{"formula": "Bi4Se4I3Br", "sg": "Pm", "xc": "r²SCAN", "crystallographic density Dx [g cm⁻³]": 6.508, "⟨dNN⟩ [Å]": 2.875, "lattice parameter along the a axis [Å]": 8.866, "cell parameter along the b axis [Å]": 4.230, "length of lattice vector c [Å]": 10.97, "conventional-cell β [°]": 91.02}
{"formula": "Sn2ZnMg3Si2N8", "sg": "C2", "xc": "PBE", "crystallographic density Dx [g cm⁻³]": 4.561, "⟨dNN⟩ [Å]": 1.891, "lattice parameter along the a axis [Å]": 6.676, "cell parameter along the b axis [Å]": 8.888, "length of lattice vector c [Å]": 6.676, "conventional-cell β [°]": 90.00}
{"formula": "BiGaO3", "sg": "R3c", "xc": "PBE", "crystallographic density Dx [g cm⁻³]": 8.568, "⟨dNN⟩ [Å]": 2.031, "lattice parameter along the a axis [Å]": 5.602, "length of lattice vector c [Å]": 13.98, "average distance from Ga to its 6 nearest neighbors [Å]": 2.045}
{"formula": "Hf2NbZr3C3N3", "sg": "P31m", "xc": "PBE", "crystallographic density Dx [g cm⁻³]": 9.094, "⟨dNN⟩ [Å]": 2.266, "lattice parameter along the a axis [Å]": 5.538, "length of lattice vector c [Å]": 5.511, "average distance from Hf to its 6 nearest neighbors [Å]": 2.298, "average distance from Nb to its 6 nearest neighbors [Å]": 2.267}
{"formula": "Cs3RbPt2Cl12", "sg": "P-4m2", "xc": "r²SCAN", "crystallographic density Dx [g cm⁻³]": 4.003, "⟨dNN⟩ [Å]": 2.623, "lattice parameter along the a axis [Å]": 7.254, "length of lattice vector c [Å]": 10.24, "average distance from Cs to its 12 nearest neighbors [Å]": 3.643, "average distance from Rb to its 12 nearest neighbors [Å]": 3.602}
{"formula": "Al4B4N4AsP3", "sg": "P-6m2", "xc": "PBE+D3(BJ)", "crystallographic density Dx [g cm⁻³]": 2.726, "⟨dNN⟩ [Å]": 1.829, "lattice parameter along the a axis [Å]": 6.359, "length of lattice vector c [Å]": 6.522, "average distance from As to its 3 nearest neighbors [Å]": 1.891, "average distance from P to its 3 nearest neighbors [Å]": 1.818}
{"formula": "Ag4AuBi", "sg": "C2", "xc": "PBE", "crystallographic density Dx [g cm⁻³]": 11.60, "⟨dNN⟩ [Å]": 2.948, "lattice parameter along the a axis [Å]": 9.450, "cell parameter along the b axis [Å]": 5.251, "length of lattice vector c [Å]": 5.788, "conventional-cell β [°]": 123.4}
{"formula": "AlGa3Y4N8", "sg": "Pm", "xc": "PBE", "crystallographic density Dx [g cm⁻³]": 4.825, "⟨dNN⟩ [Å]": 2.029, "lattice parameter along the a axis [Å]": 6.502, "cell parameter along the b axis [Å]": 3.503, "length of lattice vector c [Å]": 10.64, "conventional-cell β [°]": 91.42}
{"formula": "Pb3CdSe4", "sg": "Pm-3m", "xc": "PBE", "crystallographic density Dx [g cm⁻³]": 7.626, "⟨dNN⟩ [Å]": 3.057, "lattice parameter along the a axis [Å]": 6.114, "average distance from Pb to its 6 nearest neighbors [Å]": 3.057, "average distance from Cd to its 6 nearest neighbors [Å]": 3.057}
{"formula": "PdPtHgTe3", "sg": "C2/m", "xc": "PBEsol", "crystallographic density Dx [g cm⁻³]": 10.19, "⟨dNN⟩ [Å]": 2.670, "lattice parameter along the a axis [Å]": 13.68, "cell parameter along the b axis [Å]": 7.915, "length of lattice vector c [Å]": 5.327, "conventional-cell β [°]": 90.32}
{"formula": "Pt2SiGe", "sg": "Pmc21", "xc": "PBEsol", "crystallographic density Dx [g cm⁻³]": 13.10, "⟨dNN⟩ [Å]": 2.435, "lattice parameter along the a axis [Å]": 3.665, "cell parameter along the b axis [Å]": 5.999, "length of lattice vector c [Å]": 5.659, "average distance from Si to its 8 nearest neighbors [Å]": 2.648}
{"formula": "BiSbCr2O6", "sg": "R3", "xc": "PBE", "crystallographic density Dx [g cm⁻³]": 6.865, "⟨dNN⟩ [Å]": 2.087, "lattice parameter along the a axis [Å]": 5.561, "length of lattice vector c [Å]": 14.38, "average distance from Bi to its 6 nearest neighbors [Å]": 2.409, "average distance from Sb to its 6 nearest neighbors [Å]": 2.304}
{"formula": "OsRuTi2", "sg": "Fm-3m", "xc": "PBEsol", "crystallographic density Dx [g cm⁻³]": 11.29, "⟨dNN⟩ [Å]": 2.644, "lattice parameter along the a axis [Å]": 6.106, "average distance from Os to its 8 nearest neighbors [Å]": 2.644, "average distance from Ru to its 8 nearest neighbors [Å]": 2.644}
{"formula": "SnSe2", "sg": "Fd-3m", "xc": "PBEsol", "crystallographic density Dx [g cm⁻³]": 5.794, "⟨dNN⟩ [Å]": 2.714, "lattice parameter along the a axis [Å]": 10.82, "average distance from Se to its 3 nearest neighbors [Å]": 2.714, "measured": "SnSe2 (trigonal, P-3m1): density 6.01 g/cm³"}
{"formula": "Al4Ga2InScP8", "sg": "Pm", "xc": "r²SCAN", "crystallographic density Dx [g cm⁻³]": 3.134, "⟨dNN⟩ [Å]": 2.384, "lattice parameter along the a axis [Å]": 6.437, "cell parameter along the b axis [Å]": 3.921, "length of lattice vector c [Å]": 13.75, "conventional-cell β [°]": 90.16}
{"formula": "BiSbO2Br2", "sg": "Imma", "xc": "PBE+D3(BJ)", "crystallographic density Dx [g cm⁻³]": 7.083, "⟨dNN⟩ [Å]": 2.535, "lattice parameter along the a axis [Å]": 5.458, "cell parameter along the b axis [Å]": 5.479, "length of lattice vector c [Å]": 16.39, "average distance from Bi to its 4 nearest neighbors [Å]": 2.398}